Benchmark for NpAsSe (P4/nmm)

### Lattice constant a
| source | value | notes |
|---|---|---|
| expt. | 3.972 Å | ZrSiS type |
| GGA-PBEsol | 3.911 Å | calculated |

### Lattice constant c
| source | value | notes |
|---|---|---|
| expt. | 8.584 Å | ZrSiS type |
| GGA-PBEsol | 8.17 Å | calculated |